At the HSE level, a neutral Al-on-Nb antisite in Nb2NiAl3 (P63/mmc) (36-atom cell) shows a N(E) within ~0.4 eV of E_F of 0.357 states/eV per atom.
At the vdW-DF2 level, a neutral vacant aluminum site (site 1 of 6) in Al3NAsSb (Cm) (simulation box of 36 atoms) shows a N(E) within ~0.4 eV of E_F of 0.185 states/eV per atom.
At the TASK level, Sc substituting for Nb in Zr2Nb3Fe (R-3m) (8.33% Sc) shows a N(E) within ~0.4 eV of E_F of 0.786 states/eV per atom.
At the r²SCAN level, a neutral vacant tin site (next to 3 Sc, 6 Sn and 3 Zr) in Sn2ZrSc3N2 (P3m1) (simulation box of 32 atoms) shows a N(E) within ~0.4 eV of E_F of 0.435 states/eV per atom.
According to HSE, carbon substituting for nitrogen (site 4 of 8) in Mo3NbN4 (P3m1) (dopant: C, 12.5%) has a N(E) within ~0.4 eV of E_F of 0.302 states/eV per atom.
According to MS1, scandium substituting for platinum in 1T-PtSe2 (1-in-9 replacement) has a N(E) within ~0.4 eV of E_F of 0.202 states/eV per atom.
At the r²SCAN level, AuCu6In2 (C2/m) shows a N(E) within ~0.4 eV of E_F of 0.285 states/eV per atom.
At the GGA-PBEsol level, cobalt substituting for nickel (4-fold site) in Ga4Ni3RhY2 (C222) (1-in-9 replacement) shows a N(E) within ~0.4 eV of E_F of 0.613 states/eV per atom.
According to MS-PBEl, lithium substituting for molybdenum in MoTaN (P4/nmm) (1-in-8 replacement) has a N(E) within ~0.4 eV of E_F of 0.343 states/eV per atom.
At the HSE level, a neutral vacant platinum site in ZnNiPtHf (F-43m) (simulation box of 32 atoms) shows a N(E) within ~0.4 eV of E_F of 0.453 states/eV per atom.
At the r²SCAN+rVV10 level, a neutral interstitial oxygen atom in CoIrCaSi2 (I-4m2) (simulation box of 25 atoms) shows a N(E) within ~0.4 eV of E_F of 0.348 states/eV per atom.
According to r²SCAN+SOC, silver substituting for copper (site 1 of 4) in Sn2Cu9Sb (C2/m) (1-in-36 replacement) has a N(E) within ~0.4 eV of E_F of 0.269 states/eV per atom.
At the r²SCAN+SOC level, In substituting for Si in Hf4SiN2 (Cmcm) (1 in 4) shows a N(E) within ~0.4 eV of E_F of 0.362 states/eV per atom.
At the GGA-PBEsol level, rock-salt PuP shows a N(E) within ~0.4 eV of E_F of 2.851 states/eV per atom, a spin polarisation near the Fermi level of 94.10 % and a max. atomic spin moment m_s of 4.503 μ_B. Experiment gives it an ordered moment of 0.77 μB (NaCl type, for Pu, neutron diffraction).
According to HSE, BaNiGa2 (P21/m) has a N(E) within ~0.4 eV of E_F of 0.470 states/eV per atom.
According to r²SCAN, gallium substituting for palladium in A15 PdV3 (Pm-3n) (dopant: Ga, 12.5%) has a N(E) within ~0.4 eV of E_F of 1.138 states/eV per atom.
According to r²SCAN+rVV10+SOC, Al9NbTi2 (Immm) has a N(E) within ~0.4 eV of E_F of 0.345 states/eV per atom.
According to GGA-PBEsol, a neutral gallium-on-silver antisite defect in SnGa6Ag (P4/mmm) (simulation box of 32 atoms) (remark: doubtful) has a N(E) within ~0.4 eV of E_F of 0.369 states/eV per atom.
According to r²SCAN+D4, Cu2Si (P-62m) has a N(E) within ~0.4 eV of E_F of 0.239 states/eV per atom.
According to r²SCAN+D3(BJ)-ATM, Pd substituting for Ru in LaRu2Ga2 (I4/mmm) (1 in 10) has a N(E) within ~0.4 eV of E_F of 0.608 states/eV per atom.
At the r²SCAN+SOC level, gallium substituting for boron in In2Ru2LaB (P4/mmm) (1-in-4 replacement) shows a N(E) within ~0.4 eV of E_F of 0.394 states/eV per atom.
According to HSEsol, Ru substituting for Fe in FeIr2 (P-3m1) (1 in 9) has a N(E) within ~0.4 eV of E_F of 0.681 states/eV per atom, a spin polarisation near the Fermi level of 4.16 %, a net spin magnetic moment per cell of 27.13 μ_B and a max. atomic spin moment m_s of 3.446 μ_B.
At the MS1 level, GaZn3Sr4 (Pmm2) shows a N(E) within ~0.4 eV of E_F of 0.781 states/eV per atom.
According to SCAN+rVV10, AuTeH (P-1) has a N(E) within ~0.4 eV of E_F of 0.124 states/eV per atom.